compound; space group; system; theory; remark; surface energy per unit area [J/m^2]; experiment
ordered Zr0.5Ti0.5O2; No. 18; (001)-oriented surface, film thickness 11.4 Å; PET-OMAD-S (machine-learned potential); -; 2.41; -
wurtzite InN; P63mc; (10-10) surface, 9.3 Å film; optB88-vdW; doubtful: it includes the strain energy of another functional's geometry; 1.41; -
Sc2InN3; No. 71; (001)-oriented surface, film thickness 9.7 Å; PBE; -; 2.45; -
In2GaAs2Sb; No. 8; (010)-oriented surface, film thickness 4.3 Å; PET-OMat-S+D3(BJ) (machine-learned potential); -; 0.54; -
Al2Si2O7; C2/c; (001) surface, 13.2 Å film; PBE; doubtful: it includes the strain energy of another functional's geometry; 1.40; -
ilmenite-type zinc metagermanate; No. 148; (11-20)-oriented surface, film thickness 10.1 Å; PBE; -; 1.06; -
TiWRu2; No. 123; (110)-oriented surface, film thickness 6.3 Å; PBEsol; -; 2.74; -
silver bismuth sulfide (AgBiS2); No. 166; (11-20)-oriented surface, film thickness 4.0 Å; PET-OMat-S (machine-learned potential); -; 0.17; -
LaTaO4; C2/c; (010) surface, 17.1 Å film; r2SCAN; -; 1.16; -
Bi4PO4Cl; No. 12; (010)-oriented surface, film thickness 3.8 Å; PBEsol; -; 0.47; -
rutile titanium dioxide; No. 136; (100)-oriented surface, film thickness 4.6 Å; SevenNet-0 (machine-learned potential); -; 0.52; TiO2 (rutile, P42/mnm): mean surface energy 2.2 J/m² (surface enthalpy)
α-SnS; Pnma; (110) surface, 3.8 Å film; PBE; -; 0.20; -
MoSi2C3; No. 44; (010)-oriented surface, film thickness 9.6 Å; PBEsol; -; 1.73; -
ordered PbS0.5Te0.5; No. 12; (010)-oriented surface, film thickness 4.4 Å; PBEsol; -; 0.23; -
L12 PtNi3; No. 221; (111)-oriented surface, film thickness 6.3 Å; EAM (force field); -; 2.24; -
B20 CoSi; P213; (001) surface, 13.3 Å film; LDA; doubtful: it includes the strain energy of another functional's geometry; 2.38; -
Fe2CoNi; No. 123; (110)-oriented surface, film thickness 6.2 Å; PBE; -; 1.95; -
AgCuIn4; No. 97; (100)-oriented surface, film thickness 10.2 Å; PET-MAD-S 1.6 (machine-learned potential); -; 0.59; -
NbReSi4; No. 12; (100)-oriented surface, film thickness 4.0 Å; PBE; -; 2.02; -
ordered Ta0.5Nb0.5P; No. 7; (010)-oriented surface, film thickness 9.4 Å; PBE; doubtful: it includes the strain energy of another functional's geometry; 2.31; -
Al3B2P5; No. 44; (100)-oriented surface, film thickness 3.6 Å; PET-OMAD-S (machine-learned potential); -; 0.85; -
In2AlP2As; No. 156; (11-20)-oriented surface, film thickness 4.2 Å; PET-OMat-S (machine-learned potential); -; 0.45; -
ScYN2; No. 123; (110)-oriented surface, film thickness 14.1 Å; PBEsol; -; 1.03; -
niobium disulfide (NbS2); No. 136; (100)-oriented surface, film thickness 12.0 Å; PBEsol; -; 0.57; -